Calculated properties

Crystal  Case  Method  Remark  Result
gaseous PtMe2(PMe3)  name: dimethyl(trimethylphosphine)platinum  binary-encounter-Bethe (BEB) theory on Hartree-Fock orbitals with an ωB97M-V threshold  not checked against measurements  total electron-impact ionization cross section at 8 eV 0.0766 Å²; total electron-impact ionization cross section at 10 eV 0.648 Å²; total electron-impact ionization cross section at 12 eV 1.80 Å²; total electron-impact ionization cross section at 15 eV 4.25 Å²; total electron-impact ionization cross section at 20 eV 9.82 Å²; total electron-impact ionization cross section at 30 eV 17.7 Å²
gaseous WCl(NH2)  name: amidochlorotungsten  binary-encounter-Bethe (BEB) theory on Hartree-Fock orbitals with an ωB97M-V threshold  not checked against measurements; a ground state's spin is unsure  total electron-impact ionization cross section at 8 eV 0.0133 Å²; total electron-impact ionization cross section at 10 eV 0.285 Å²
gaseous Ti(C5Me5)(OMe)2  name: dimethoxo(pentamethylcyclopentadienyl)titanium  binary-encounter-Bethe (BEB) theory on G0W0 levels//ωB97X-D3(BJ)  not checked against measurements  total electron-impact ionization cross section at 8 eV 0.163 Å²; total electron-impact ionization cross section at 10 eV 1.15 Å²; total electron-impact ionization cross section at 12 eV 2.84 Å²; total electron-impact ionization cross section at 15 eV 6.69 Å²; total electron-impact ionization cross section at 20 eV 15.7 Å²; total electron-impact ionization cross section at 30 eV 28.6 Å²
gaseous MoCl(NCMe)2  name: bis(acetonitrile)chloromolybdenum  binary-encounter-Bethe (BEB) theory on G0W0 levels//ωB97X-D3(BJ)  not checked against measurements  total electron-impact ionization cross section at 8 eV 0.0146 Å²; total electron-impact ionization cross section at 10 eV 0.468 Å²; total electron-impact ionization cross section at 12 eV 1.27 Å²; total electron-impact ionization cross section at 15 eV 3.74 Å²; total electron-impact ionization cross section at 20 eV 8.75 Å²; total electron-impact ionization cross section at 30 eV 15.7 Å²
gaseous ZrEt  name: ethylzirconium  binary-encounter-Bethe (BEB) theory on G0W0 levels//ωB97X-D3(BJ)  not checked against measurements; a ground state's spin is unsure  total electron-impact ionization cross section at 8 eV 1.48 Å²; total electron-impact ionization cross section at 10 eV 3.06 Å²; total electron-impact ionization cross section at 12 eV 4.49 Å²; total electron-impact ionization cross section at 15 eV 6.41 Å²; total electron-impact ionization cross section at 20 eV 9.19 Å²; total electron-impact ionization cross section at 30 eV 12.2 Å²
gaseous SbH(NEtMe)2  name: bis(ethylmethylamido)hydridoantimony  binary-encounter-Bethe (BEB) theory on G0W0 levels//ωB97X-D3(BJ)  not checked against measurements  total electron-impact ionization cross section at 8 eV 0.0310 Å²; total electron-impact ionization cross section at 10 eV 0.755 Å²; total electron-impact ionization cross section at 12 eV 1.94 Å²; total electron-impact ionization cross section at 15 eV 4.92 Å²; total electron-impact ionization cross section at 20 eV 11.3 Å²; total electron-impact ionization cross section at 30 eV 20.4 Å²
gaseous BMe2(NMe3)  name: dimethyl(trimethylamine)boron  binary-encounter-Bethe (BEB) theory on G0W0 levels//ωB97X-D3(BJ)  not checked against measurements  total electron-impact ionization cross section at 8 eV 1.02 Å²; total electron-impact ionization cross section at 10 eV 1.57 Å²; total electron-impact ionization cross section at 12 eV 2.30 Å²; total electron-impact ionization cross section at 15 eV 4.29 Å²; total electron-impact ionization cross section at 20 eV 8.88 Å²; total electron-impact ionization cross section at 30 eV 15.5 Å²
gaseous Cu(NMe2)2  name: bis(dimethylamido)copper  binary-encounter-Bethe (BEB) theory on G0W0 levels//ωB97X-D3(BJ)  not checked against measurements  total electron-impact ionization cross section at 8 eV 0.168 Å²; total electron-impact ionization cross section at 10 eV 0.775 Å²; total electron-impact ionization cross section at 12 eV 1.70 Å²; total electron-impact ionization cross section at 15 eV 3.65 Å²; total electron-impact ionization cross section at 20 eV 8.11 Å²; total electron-impact ionization cross section at 30 eV 14.6 Å²
gaseous Cr(CO)5(PH3)  name: pentacarbonyl(phosphine)chromium  binary-encounter-Bethe (BEB) theory on G0W0 levels//ωB97X-D3(BJ)  not checked against measurements  total electron-impact ionization cross section at 8 eV 0.0533 Å²; total electron-impact ionization cross section at 10 eV 0.718 Å²; total electron-impact ionization cross section at 12 eV 1.39 Å²; total electron-impact ionization cross section at 15 eV 2.70 Å²; total electron-impact ionization cross section at 20 eV 7.19 Å²; total electron-impact ionization cross section at 30 eV 14.7 Å²
gaseous Sb(NMe2)3  name: tris(dimethylamido)antimony  binary-encounter-Bethe (BEB) theory on Hartree-Fock orbitals with an ωB97M-V threshold  not checked against measurements  total electron-impact ionization cross section at 8 eV 0.0805 Å²
gaseous aniline  -  binary-encounter-Bethe (BEB) theory on G0W0 levels//ωB97X-D3(BJ)  not checked against measurements  total electron-impact ionization cross section at 8 eV 0.00519 Å²; total electron-impact ionization cross section at 10 eV 0.568 Å²; total electron-impact ionization cross section at 12 eV 1.39 Å²; total electron-impact ionization cross section at 15 eV 3.20 Å²; total electron-impact ionization cross section at 20 eV 6.71 Å²; total electron-impact ionization cross section at 30 eV 12.0 Å²
gaseous Fe(CO)4(PH3)  name: tetracarbonyl(phosphine)iron  binary-encounter-Bethe (BEB) theory on G0W0 levels//ωB97X-D3(BJ)  not checked against measurements  total electron-impact ionization cross section at 8 eV 0.0263 Å²; total electron-impact ionization cross section at 10 eV 0.496 Å²; total electron-impact ionization cross section at 12 eV 1.08 Å²; total electron-impact ionization cross section at 15 eV 2.18 Å²; total electron-impact ionization cross section at 20 eV 5.90 Å²; total electron-impact ionization cross section at 30 eV 12.2 Å²
gaseous Zr(NMe2)3(SMe)  name: tris(dimethylamido)(methanethiolato)zirconium  binary-encounter-Bethe (BEB) theory on G0W0 levels//ωB97X-D3(BJ)  not checked against measurements  total electron-impact ionization cross section at 8 eV 0.00894 Å²; total electron-impact ionization cross section at 10 eV 1.53 Å²; total electron-impact ionization cross section at 12 eV 3.72 Å²; total electron-impact ionization cross section at 15 eV 7.88 Å²; total electron-impact ionization cross section at 20 eV 16.6 Å²; total electron-impact ionization cross section at 30 eV 28.6 Å²
gaseous GeMe(NH2)2  name: diamido(methyl)germanium  binary-encounter-Bethe (BEB) theory on G0W0 levels//ωB97X-D3(BJ)  not checked against measurements  total electron-impact ionization cross section at 8 eV 0.117 Å²; total electron-impact ionization cross section at 10 eV 0.462 Å²; total electron-impact ionization cross section at 12 eV 1.16 Å²; total electron-impact ionization cross section at 15 eV 2.63 Å²; total electron-impact ionization cross section at 20 eV 5.49 Å²; total electron-impact ionization cross section at 30 eV 9.42 Å²
gaseous BH2(OH2)  name: aquadihydridoboron  binary-encounter-Bethe (BEB) theory on G0W0 levels//ωB97X-D3(BJ)  not checked against measurements  total electron-impact ionization cross section at 8 eV 0.283 Å²; total electron-impact ionization cross section at 10 eV 0.689 Å²; total electron-impact ionization cross section at 12 eV 1.02 Å²; total electron-impact ionization cross section at 15 eV 1.73 Å²; total electron-impact ionization cross section at 20 eV 2.92 Å²; total electron-impact ionization cross section at 30 eV 4.61 Å²
gaseous Ru(acac)2(CO)2  name: bis(acetylacetonato)dicarbonylruthenium  binary-encounter-Bethe (BEB) theory on G0W0 levels//ωB97X-D3(BJ)  not checked against measurements  total electron-impact ionization cross section at 8 eV 0.00266 Å²; total electron-impact ionization cross section at 10 eV 0.904 Å²; total electron-impact ionization cross section at 12 eV 2.65 Å²; total electron-impact ionization cross section at 15 eV 6.25 Å²; total electron-impact ionization cross section at 20 eV 15.3 Å²; total electron-impact ionization cross section at 30 eV 29.0 Å²
gaseous Bi(SH)2  name: bis(sulfanyl)bismuth  binary-encounter-Bethe (BEB) theory on G0W0 levels//ωB97X-D3(BJ)  not checked against measurements  total electron-impact ionization cross section at 8 eV 0.0449 Å²; total electron-impact ionization cross section at 10 eV 0.557 Å²; total electron-impact ionization cross section at 12 eV 2.03 Å²; total electron-impact ionization cross section at 15 eV 4.54 Å²; total electron-impact ionization cross section at 20 eV 8.03 Å²; total electron-impact ionization cross section at 30 eV 12.1 Å²
gaseous Rh(hfac)(cod)  name: (1,5-cyclooctadiene)(hexafluoroacetylacetonato)rhodium  binary-encounter-Bethe (BEB) theory on G0W0 levels//ωB97X-D3(BJ)  not checked against measurements  total electron-impact ionization cross section at 8 eV 0.0168 Å²; total electron-impact ionization cross section at 10 eV 0.728 Å²; total electron-impact ionization cross section at 12 eV 2.40 Å²; total electron-impact ionization cross section at 15 eV 6.07 Å²; total electron-impact ionization cross section at 20 eV 14.4 Å²; total electron-impact ionization cross section at 30 eV 28.4 Å²
gaseous ZnEt2(py)  name: diethyl(pyridine)zinc  binary-encounter-Bethe (BEB) theory on G0W0 levels//ωB97X-D3(BJ)  not checked against measurements  total electron-impact ionization cross section at 8 eV 0.00296 Å²; total electron-impact ionization cross section at 10 eV 0.553 Å²; total electron-impact ionization cross section at 12 eV 1.65 Å²; total electron-impact ionization cross section at 15 eV 4.71 Å²; total electron-impact ionization cross section at 20 eV 10.5 Å²; total electron-impact ionization cross section at 30 eV 19.2 Å²
gaseous CrCpF  name: (cyclopentadienyl)fluorochromium  binary-encounter-Bethe (BEB) theory on G0W0 levels//ωB97X-D3(BJ)  not checked against measurements  total electron-impact ionization cross section at 8 eV 0.0302 Å²; total electron-impact ionization cross section at 10 eV 0.300 Å²; total electron-impact ionization cross section at 12 eV 1.01 Å²; total electron-impact ionization cross section at 15 eV 2.52 Å²; total electron-impact ionization cross section at 20 eV 5.81 Å²; total electron-impact ionization cross section at 30 eV 10.8 Å²
gaseous Mo(MeCp)(CO)2(NO)  name: dicarbonyl(methylcyclopentadienyl)(nitrosyl)molybdenum  binary-encounter-Bethe (BEB) theory on G0W0 levels//ωB97X-D3(BJ)  not checked against measurements  total electron-impact ionization cross section at 8 eV 0.0593 Å²; total electron-impact ionization cross section at 10 eV 1.06 Å²; total electron-impact ionization cross section at 12 eV 2.56 Å²; total electron-impact ionization cross section at 15 eV 4.96 Å²; total electron-impact ionization cross section at 20 eV 10.9 Å²; total electron-impact ionization cross section at 30 eV 19.9 Å²
gaseous SnCl(NMe2)2  name: chlorobis(dimethylamido)tin  binary-encounter-Bethe (BEB) theory on G0W0 levels//ωB97X-D3(BJ)  not checked against measurements  total electron-impact ionization cross section at 8 eV 0.0287 Å²; total electron-impact ionization cross section at 10 eV 0.680 Å²; total electron-impact ionization cross section at 12 eV 1.84 Å²; total electron-impact ionization cross section at 15 eV 4.64 Å²; total electron-impact ionization cross section at 20 eV 10.4 Å²; total electron-impact ionization cross section at 30 eV 18.3 Å²
gaseous Rh(MeCp)(CO)2  name: dicarbonyl(methylcyclopentadienyl)rhodium  binary-encounter-Bethe (BEB) theory on G0W0 levels//ωB97X-D3(BJ)  not checked against measurements  total electron-impact ionization cross section at 8 eV 0.113 Å²; total electron-impact ionization cross section at 10 eV 0.865 Å²; total electron-impact ionization cross section at 12 eV 2.23 Å²; total electron-impact ionization cross section at 15 eV 4.64 Å²; total electron-impact ionization cross section at 20 eV 10.1 Å²; total electron-impact ionization cross section at 30 eV 18.3 Å²
gaseous MoCpCl(CO)  name: carbonylchloro(cyclopentadienyl)molybdenum  binary-encounter-Bethe (BEB) theory on G0W0 levels//ωB97X-D3(BJ)  not checked against measurements  total electron-impact ionization cross section at 8 eV 0.142 Å²; total electron-impact ionization cross section at 10 eV 0.923 Å²; total electron-impact ionization cross section at 12 eV 2.31 Å²; total electron-impact ionization cross section at 15 eV 5.08 Å²; total electron-impact ionization cross section at 20 eV 10.3 Å²; total electron-impact ionization cross section at 30 eV 17.5 Å²
gaseous SiMe  name: methylsilicon  binary-encounter-Bethe (BEB) theory on G0W0 levels//ωB97X-D3(BJ)  not checked against measurements  total electron-impact ionization cross section at 8 eV 0.192 Å²; total electron-impact ionization cross section at 10 eV 0.710 Å²; total electron-impact ionization cross section at 12 eV 1.46 Å²; total electron-impact ionization cross section at 15 eV 2.43 Å²; total electron-impact ionization cross section at 20 eV 4.29 Å²; total electron-impact ionization cross section at 30 eV 6.43 Å²
gaseous Mo(NtBu)(NMe2)2  name: (tert-butylimido)bis(dimethylamido)molybdenum  binary-encounter-Bethe (BEB) theory on G0W0 levels//ωB97X-D3(BJ)  not checked against measurements; a ground state's spin is unsure  total electron-impact ionization cross section at 8 eV 0.980 Å²; total electron-impact ionization cross section at 10 eV 2.40 Å²; total electron-impact ionization cross section at 12 eV 4.20 Å²; total electron-impact ionization cross section at 15 eV 8.17 Å²; total electron-impact ionization cross section at 20 eV 16.6 Å²; total electron-impact ionization cross section at 30 eV 28.3 Å²
gaseous Mo(PF3)2  name: bis(trifluorophosphine)molybdenum  binary-encounter-Bethe (BEB) theory on G0W0 levels//ωB97X-D3(BJ)  not checked against measurements; a ground state's spin is unsure  total electron-impact ionization cross section at 8 eV 0.0933 Å²; total electron-impact ionization cross section at 10 eV 1.06 Å²; total electron-impact ionization cross section at 12 eV 2.09 Å²; total electron-impact ionization cross section at 15 eV 3.59 Å²; total electron-impact ionization cross section at 20 eV 6.72 Å²; total electron-impact ionization cross section at 30 eV 12.1 Å²
gaseous Al(NMe3)  name: (trimethylamine)aluminium  binary-encounter-Bethe (BEB) theory on G0W0 levels//ωB97X-D3(BJ)  not checked against measurements  total electron-impact ionization cross section at 8 eV 2.41 Å²; total electron-impact ionization cross section at 10 eV 3.88 Å²; total electron-impact ionization cross section at 12 eV 5.09 Å²; total electron-impact ionization cross section at 15 eV 6.74 Å²; total electron-impact ionization cross section at 20 eV 9.84 Å²; total electron-impact ionization cross section at 30 eV 13.9 Å²
gaseous HfCpBr2  name: dibromo(cyclopentadienyl)hafnium  binary-encounter-Bethe (BEB) theory on G0W0 levels//ωB97X-D3(BJ)  not checked against measurements  total electron-impact ionization cross section at 8 eV 0.234 Å²; total electron-impact ionization cross section at 10 eV 0.661 Å²; total electron-impact ionization cross section at 12 eV 2.36 Å²; total electron-impact ionization cross section at 15 eV 6.12 Å²; total electron-impact ionization cross section at 20 eV 11.9 Å²; total electron-impact ionization cross section at 30 eV 19.4 Å²
gaseous Co(CO)2(NO)(thf)  name: dicarbonyl(nitrosyl)(tetrahydrofuran)cobalt  binary-encounter-Bethe (BEB) theory on G0W0 levels//ωB97X-D3(BJ)  not checked against measurements; spin-contaminated  total electron-impact ionization cross section at 8 eV 0.0872 Å²; total electron-impact ionization cross section at 10 eV 0.681 Å²; total electron-impact ionization cross section at 12 eV 1.41 Å²; total electron-impact ionization cross section at 15 eV 3.02 Å²; total electron-impact ionization cross section at 20 eV 7.63 Å²; total electron-impact ionization cross section at 30 eV 15.5 Å²
gaseous SiH2(NH2)  name: amidodihydridosilicon  binary-encounter-Bethe (BEB) theory on G0W0 levels//ωB97X-D3(BJ)  not checked against measurements  total electron-impact ionization cross section at 8 eV 0.0314 Å²; total electron-impact ionization cross section at 10 eV 0.346 Å²; total electron-impact ionization cross section at 12 eV 0.714 Å²; total electron-impact ionization cross section at 15 eV 1.67 Å²; total electron-impact ionization cross section at 20 eV 3.34 Å²; total electron-impact ionization cross section at 30 eV 5.58 Å²
gaseous Mo(CO)5(PMe3)  name: pentacarbonyl(trimethylphosphine)molybdenum  binary-encounter-Bethe (BEB) theory on G0W0 levels//ωB97X-D3(BJ)  not checked against measurements  total electron-impact ionization cross section at 8 eV 0.233 Å²; total electron-impact ionization cross section at 10 eV 1.45 Å²; total electron-impact ionization cross section at 12 eV 2.82 Å²; total electron-impact ionization cross section at 15 eV 5.26 Å²; total electron-impact ionization cross section at 20 eV 12.4 Å²; total electron-impact ionization cross section at 30 eV 23.2 Å²